{"compound": "MgAgP", "space_group": "P4/nmm", "method": "revPBE0", "calculated E_g^dir [eV]": 0.874}
{"compound": "Bi2O2S", "space_group": "P-3m1", "system": "-2% biaxial strain in the (0001) plane", "method": "r2SCAN", "E_strained − E_unstrained [meV/atom]": 7.679, "mean in-plane stress σ_∥ (positive = tensile) [GPa]": -3.254}
{"compound": "KAg2BiCl6", "space_group": "R-3", "method": "r2SCAN", "ΔE_f [eV/atom]": -1.18}
{"compound": "In7P5As2", "space_group": "R3m", "method": "AK13", "calculated E_g^dir [eV]": 1.133}
{"compound": "CdGa4P4Se", "space_group": "R3m", "system": "+1% uniaxial strain along [0001]", "method": "PBEsol", "mean atomic volume [Å3/atom]": 21.5}
{"compound": "HfZrGeN", "space_group": "P-6m2", "method": "LDA+SOC", "density of states within about 0.2 eV of the Fermi energy [states/eV per atom]": 0.393}
{"compound": "Ca2NiCu", "space_group": "Amm2", "method": "MACE-MPA-0 (machine-learned potential)", "lowest optical phonon frequency at Γ (imaginary shown as negative) [cm-1]": 115.1}
{"compound": "ordered In0.5Ga2.5BP4", "space_group": "R3m", "method": "HISS+SOC", "calculated E_g^dir [eV]": 1.153, "directionally averaged hole effective mass (harmonic mean) [mₑ]": 0.363}
{"compound": "LaZnGa2", "space_group": "P4/mmm", "method": "r2SCAN", "product of resistivity and electron mean free path in the ab plane [10⁻¹⁶ Ω m²]": 15.65, "ρ × λ parallel to the c axis [10⁻¹⁶ Ω m²]": 15.19}
{"compound": "Sc3FeRh2", "space_group": "P4/mmm", "method": "r2SCAN", "remark": "doubtful", "Hill shear modulus [GPa]": 41.85, "Young's modulus (Voigt–Reuss–Hill average) [GPa]": 112.0, "elastic stiffness c11 [GPa]": 160.2, "elastic stiffness c12 [GPa]": 122.7, "elastic stiffness c13 [GPa]": 75.96, "elastic stiffness c33 [GPa]": 170.9}
{"compound": "AuAs", "space_group": "Imma", "method": "PBEsol+D3(BJ)", "remark": "doubtful: it includes the strain energy of another functional's geometry", "ΔE_f [eV/atom]": 0.11}
{"compound": "CdPb3SeTe3", "space_group": "R3m", "method": "AM05", "effective mass of electrons [mₑ]": 0.19}